Simulation summary

formula, symmetry, case, theory, remark, result
LaYH4, P4/mmm, -, r²SCAN, -, bulk modulus K 73 GPa
ScRe2Os2B3C2(10-11) surface, P6_3/mmc, -, r²SCAN, -, γ_surf 2.94 J/m2
MgSnO3, C2/m, no spin, r²SCAN, -, V/N 12.2 Å^3/atom
La5Ni2As, C2/c, -, r²SCAN, the magnetic order is undecided, magnetization M 0.02 μB per atom
NaBaSb, P-62m, -, r²SCAN+rVV10, -, elastic shear modulus 21 GPa; elastic modulus (E) 50 GPa
iron(III) fluoride (FeF3), Pmma, (001) surface plane, r²SCAN, -, γ_surf 0.47 J/m2
MnTaN, P4/nmm, "j: 0.38, double counting: following, bands: pbesol, kelvin: 600", PBEsol+DMFT at 600 K with J = 0.38 eV, -, relative DMFT spectral weight of the magnetic ions at the poorer gap edge (taken as 0 for no gap or a gap set by a wide band) 0.00 %
Ba4CuN3, P-6m2, -, r²SCAN, -, V/N 26.9 Å^3/atom
Ti4MoNi3(201) surface, P4/mmm, NSP calculation, r²SCAN, -, workfunction 4.23 eV
Mg3O2(SeO3), P2/c, -, r²SCAN+rVV10, -, crystal density 4.10 g/cm³; decomposition energy (negative if stable) 65 meV atom⁻¹; E_coh 4.79 eV per atom
Y2ZnNiSe5, Cmc2_1, -, r²SCAN+rVV10, -, maximum atomic magnetic moment μ_max 1.38 μ_B; μ_0M_s 0.00 T; ferromagnetic stabilization energy relative to the lowest competing magnetic order -19 meV per magnetic atom
Ta2NbO8, P-1, -, r²SCAN, -, crystal density 7.20 g/cm³; decomposition energy (negative if stable) 97 meV atom⁻¹; E_coh 6.89 eV per atom
Bi2CuInO6, P-1, -, HSE06+D3, -, E_form -1.04 eV per atom
ThVC2, P6_3/mmc, -, r²SCAN, -, bulk modulus K 198 GPa
K2Na2VMo3O12, P4mm, -, r²SCAN, -, E_form -2.25 eV per atom
ZrSi2S6, P21/c, -, r²SCAN+rVV10, -, crystal density 2.72 g/cm³; decomposition energy (negative if stable) 12 meV atom⁻¹; E_coh 4.87 eV per atom